Calculations on HBr on an otherwise clean Al(111) surface (0.91 intact molecules per nm²) with r2SCAN+rVV10 (remark: at best metastable, as a reacted form is lower in r2SCAN+rVV10; some Bader basins are ill defined) yield a net Bader charge on the adsorbate of -0.11 e.
Calculations on the gas-phase reaction CH3NH2 → CH3 + NH2 with r2SCAN-D4//PBE0-D3(BJ) yield a reaction enthalpy at 298 K of 321.4 kJ/mol.
With r2SCAN-D4//ωB97X-D3(BJ), we obtain for gaseous MoOCl(OEt)⁻ (doublet, anion of: chloro(ethoxo)oxomolybdenum) an electronic energy of the quartet relative to the doublet of 0.15 eV.
Calculations on an O atom (bonded to 1 In, 1 Ga and 2 Zn; 3.38 Å from the defect) at an O vacancy (charge 0; the missing O was bonded to 4 Zn; nearest metals Zn at 1.5 Å, Zn at 1.8 Å, Zn at 1.9 Å, Zn at 2.8 Å and Zn at 3.3 Å) in amorphous indium gallium zinc oxide with an atomic ratio of In:Ga:Zn = 1:1:4 with LAK on r2SCAN geometries (remark: such values missed their lab check; a learned potential made the glass) yield a quadrupole coupling C_Q of ¹⁷O of 1.49 MHz.
Calculations on a 5-atom molybdenum cluster on the α-cristobalite SiO$_{2}$(101) surface functionalized with 4.9 Si-CH$_{3}$ groups/nm² (lowest-energy structure found, unreacted with the surface) with rev-vdW-DF2 (remark: the same calculation in r2SCAN+rVV10 missed its lab check; rests on an intact structure that is metastable against reacting with the surface) yield a binding energy per atom against isolated adatoms (positive if bound) of 3.25 eV, an energy to detach one atom as an isolated adatom of 4.45 eV and an energy to split into adsorbed clusters of 3 and 2 atoms of 4.81 eV.
With PBEsol ΔSCF on HSE06 geometries, we obtain for an O atom (bonded to 2 Al at 1.70 to 1.75 Å and 1 In at 2.15 Å; 0.5 Å into the amorphous InGaZnO4 from the interface) in a stack of amorphous Al$_{2}$O$_{3}$/amorphous InGaZnO$_{4}$ heterostructure (remark: atoms' shifts narrowly missed their lab check; one small model of the interface) a core-level O 1s binding-energy shift (relative to the mean line inside the amorphous InGaZnO4) of -0.12 eV, an initial-state part of the O 1s shift (relative to the mean line inside the amorphous InGaZnO4) of -1.18 eV and a final-state (screening) part of the O 1s shift (relative to the mean line inside the amorphous InGaZnO4) of 1.06 eV.
Calculations on Ti(NMe2)4 adsorbed on bare Mo(110) (0.89 intact molecules per nm²) with rev-vdW-DF2 yield a shortest bond from adsorbate Ti to surface Mo of 2.86 Å.
With DFT-r2SCAN, we obtain for a Zn atom (neighbours O at 1.88, 1.91 and 1.96 Å; H at 1.57 Å; nearest metal Ga at 2.86 Å; 1.57 Å from the defect) at interstitial H (charge 0; as H on metal; nearest metals Zn at 1.6 Å, Ga at 3.5 Å, Ga at 4.1 Å, Ga at 4.2 Å and In at 4.4 Å) in a-InGaZnO$_{4}$ (low density, 4.75 g/cc) (remark: a learned potential made the glass; the isotropic part lacks core polarization; this form is never the stable one in HSE06) an isotropic ⁶⁷Zn hyperfine coupling of -68.0 MHz, a principal ⁶⁷Zn hyperfine value (smallest in size) of -45.0 MHz, a principal ⁶⁷Zn hyperfine value (middle in size) of -59.0 MHz and a principal ⁶⁷Zn hyperfine value (largest in size) of -101 MHz.
Calculations on one Ar atom in amorphous AlN (at one cell's lowest site, centred 2.49 Å from the nearest atom of the undisturbed glass, closest contact Ar to Al 2.58 Å, at rest) with r2SCAN+rVV10 (remark: a learned potential made the glass) yield a Bader charge of Ar of -0.12 e, a largest displacement of an atom of the glass of 0.15 Å and a strain energy of the glass of 0.21 eV.
With DFT-r2SCAN, we obtain for NiSi (space group Pnma) (MnP-type phase, cell edges b < a < c, stretched along [110] with zero transverse and shear stresses) a stiffness of the softest long-wavelength acoustic wave (at 12.5% tensile strain) of -1.0 GPa.
With transition-state theory on rev-vdW-DF2//r2SCAN+rVV10, we obtain for the reaction W-[C2H6Si]* + HfCl4 → W-HfCl3* + [C2H6Si]Cl* at a full inhibitor layer of dichlorodimethylsilane (bound by SiMe2Cl2 → SiC2H6* + 2 Cl*; 2.0 per nm²) on clean (110) surface of tungsten (supercell area 1.48 nm², p$_{gas}$ = 10 Pa) (remark: not checked against measurements; from a constrained structure, not a true saddle; with estimated vibrations) a log10 of the rate constant of the reaction from the adsorbed state in s⁻¹ (250 °C) of -9.3.
Calculations on tetraisopropoxohafnium adsorbed on a full inhibitor layer of butanethiol (bound by BuSH → C4H9S* + ½ H2; 5.7 per nm²) on clean (0001) surface of ruthenium (supercell area 1.57 nm², p$_{gas}$ = 10 Pa) with transition-state theory on optB88-vdW//r2SCAN+rVV10 (remark: not checked against measurements; with estimated vibrations) yield a log10 of the equilibrium fractional coverage by the intact molecule, ignoring reactions (250 °C) of -6.1.